Computed values

When Al2CoCu6Pt3 (Cm) is calculated with optPBE-vdW (remark: doubtful: it includes the strain energy of another functional's geometry), the E_f is -0.29 eV per atom.